compound & system & functional & remark & result \\
\hline
the reaction cyclo[CH2CH2CH2CHCH2CH2CHCH]* → cod* + H* on Ir(100) & cod: 1,5-cyclooctadiene & RPBE//rev-vdW-DF2 & - & forward activation barrier from the adsorbed reactant 0.50 eV \\
Ru(C2H5)Cp(CO)2* → Ru(C2H4)Cp(CO)2* + H* on Ru(10-15) precovered with 4.1 C$_2$H$_5$ per nm² & slab area 1.69 × 10⁻¹⁴ cm² per cell & optB88-vdW//rev-vdW-DF2 & the same calculation in rev-vdW-DF2 missed its lab check on clean surfaces' barriers & forward activation barrier from the adsorbed reactant 1.06 eV \\
the reaction NH3* → NH2* + H* on Rh(111) precovered with 11.9 F per nm² & 1.01 nm² cell & r²SCAN+rVV10//rev-vdW-DF2 & the same calculation in rev-vdW-DF2 missed its lab check on clean surfaces' barriers; the slab's lower magnetic state isn't used & forward activation barrier from the adsorbed reactant 2.56 eV; difference in gas-referenced transition-state energy between the covered and clean surfaces (covered − clean) -0.03 eV \\
reaction Al(N(CH3)2)(Me-amd)* → Al(N(CH3)2)* + Me-amd* on Al-terminated NiAl(100) & Me-amd: N,N'-dimethylacetamidinate & rev-vdW-DF2 & this method missed its lab check & forward activation barrier from the adsorbed reactant 0.67 eV \\
TiI4* → TiI3* + I* step on Al-terminated Al3Ti(110) at a C2H5 precoverage of 5.7 nm⁻² & 1.4 nm² surface supercell & r²SCAN+rVV10//rev-vdW-DF2 & the same calculation in rev-vdW-DF2 missed its lab check on clean surfaces' barriers; the saddle has no imaginary mode on a rigid slab; the program warned about an electronic state; the layer rearranges into a higher form than its reference, and a lower one may exist & forward activation barrier from the adsorbed reactant 0.75 eV; apparent activation energy relative to the gas-phase reactant 0.25 eV \\
the reaction cyclo[CH2CH2CH2CH2CHCH]* → cyclo[CH2CH2CH2CHCHCH]* + H* on Al/Ru-terminated RuAl(110) & - & r²SCAN+rVV10//rev-vdW-DF2 & the same calculation in rev-vdW-DF2 missed its lab check; the slab's lower magnetic state isn't used & forward activation barrier from the adsorbed reactant 0.08 eV; apparent activation energy relative to the gas-phase reactant -1.33 eV \\
reaction Al(N(CH3)2)2I* → Al(N(CH3)2)I* + N(CH3)2* on Al/Cu-terminated η2-CuAl(001) (axes b < c < a) & - & rev-vdW-DF2 & this method missed its lab check; the barrier may be too low, as DFT didn't follow the whole path & forward activation barrier from the adsorbed reactant 1.08 eV; apparent activation energy relative to the gas-phase reactant -2.18 eV \\
reaction SiH$_3$CH$_3$* → CH$_3$* + SiH$_3$* on Si-terminated CoSi$_2$(111) precovered with 3.6 CO per nm² & slab area 1.12 × 10⁻¹⁴ cm² per cell & RPBE//rev-vdW-DF2 & the reactant is unbound in this method, so this means little & forward activation barrier from the adsorbed reactant 2.12 eV \\
the reaction Mo(CH2CHCH2)Cp(CO)2* → Mo(CH2CHCH2)(CO)2* + (Cp)* on Mo(110) precovered with 4.6 O per nm² & 1.75 nm² cell & RPBE//rev-vdW-DF2 & the barrier may be too high, as the path starts above the reactants' lowest state; DFT didn't follow the whole path & forward activation barrier from the adsorbed reactant 2.48 eV \\